Ga3Al2As2Sb3 (R3m) | HSE06 | unit-cell edge length a 4.213 Å | unit-cell edge length c 51.63 Å | mass density 4.885 g/cc | average nearest-neighbor distance ⟨d_NN⟩ 2.548 Å
ZnSc₂O₄ (R3m) | SOGGA11 | compression modulus 134 GPa
Cs₆Te₂SeS (P3), constrained to the Fr₆Te₂SeS lattice | DD-RSH-CAM | computed lowest direct bandgap 3.878 eV
SnHf₂S₆ (P-3m1), external pressure of 1.5 GPa | PET-MAD-S 1.6+D3(BJ) (machine-learned potential) | lowest zone-center optical phonon frequency (negative if imaginary) 23.06 cm-1
CrHfC (P3m1) | HSE06 | net magnetization 0.67 μB per atom
LiLaO₂ (R-3m) | HSE06 | computed lowest direct bandgap 4.858 eV
SrPdCu2 (R-3m) | r²SCAN | average volume per atom 20.6 Å³ per atom
ordered In₀.₈Ga₀.₂N (Imm2) | GFN1-xTB (tight binding) | compression modulus 80 GPa
Tl₃K₂CsI₆ (Cm) | MACE-MPA-0 (machine-learned potential) | formation energy per atom -1.20 eV/atom
Li₄Cs₄Te₃S (I4mm) | r2SCAN+D3(BJ) | harmonic mean of the directional hole effective masses 0.904 m0
Hg4Se3Te (R3m), +2.4% biaxial strain in the (11-20) plane | LDA (remark: without LO-TO splitting) | highest Γ-point phonon frequency 173 cm-1
PbIrScMg (F-43m) | PBEsol | average volume per atom 18.2 Å³ per atom
W₃Nb (P4/mmm) | r2SCAN+rVV10 | DOS within ~0.2 eV of E_F 0.348 states/eV per atom | average band velocity magnitude at E_F 8.254 10⁵ m/s
ordered Hf₀.₅Zr₀.₅Re₂ (F-43m) | PET-OMat-S (machine-learned potential) | polycrystalline longitudinal elastic wave velocity v_l 4.253 km s⁻¹ | isotropic aggregate V_S 1.504 km s⁻¹ | elastic Debye temperature θ_D 195.9 K
RuAl2 (Fddd) | PET-OMAD-S (machine-learned potential) | compression modulus 165 GPa
TaCsOBr₂Cl₂ (C2) | HSE06 | computed VBM–CBM gap 3.55 eV
BaLaBS4 (C2/m) | PBEsol | isotropic aggregate V_S 2.367 km s⁻¹ | elastic Debye temperature θ_D 274.2 K
Al8NP7 (P-4m2) | PBEsol (remark: without LO-TO splitting) | highest Γ-point phonon frequency 539 cm-1
Au4Cr (I4/m) | PBEsol (remark: not the ground state) | net magnetization 0.73 μB per atom
Cs₂KBP₂ (I4/mmm) | r²SCAN | average electron effective mass 0.87 m0
AlSbO4 (P21) | HSE06 (remark: without LO-TO splitting) | highest Γ-point phonon frequency 1052 cm-1
Ga3AlN3As (P3m1) | MACE-MPA-0 (machine-learned potential) | formation energy per atom -0.48 eV/atom
PtRu3 (Pm-3m) | LDA | average volume per atom 13.5 Å³ per atom
ZrSnHfSe₅Te (Cm) | rVV10 | compression modulus 29 GPa
NiYB₂ (Amm2) | LDA | DOS within ~0.2 eV of E_F 0.652 states/eV per atom | average band velocity magnitude at E_F 2.598 10⁵ m/s
ZrAs₂O₆F₂ (P-3m1), external pressure of 4 GPa | r2SCAN+D3(BJ) | computed VBM–CBM gap 4.39 eV
W₃NbCN₃ (Amm2) | r2SCAN+SOC | formation energy per atom -0.47 eV/atom
RuCu8 (I4/mmm), at 6 GPa | PET-MAD-S 1.6 (machine-learned potential) (remark: without LO-TO splitting) | highest Γ-point phonon frequency 248 cm-1
Co₃RuY₂ (R-3m) | MACE-MPA-0 (machine-learned potential) | C44 31.65 GPa | polycrystalline Poisson's ratio ν (Hill average) 0.370 | polycrystalline longitudinal elastic wave velocity v_l 4.451 km s⁻¹ | isotropic aggregate V_S 2.019 km s⁻¹ | elastic Debye temperature θ_D 268.1 K
Mn₂V (C2/m) | r2SCAN+rVV10 (remark: doubtful) | formation energy per atom -0.11 eV/atom
WLaF₆ (Fm-3m) | HSE06 (remark: doubtful: the result may have an error that comes from the set-up or the analysis; without LO-TO splitting) | highest Γ-point phonon frequency 436 cm-1
K3SbTe3 (R3m) | PBEsol (remark: doubtful) | orientationally averaged electronic relative permittivity ε_r,∞ 6.209 | long-wavelength index of refraction (isotropic average) 2.492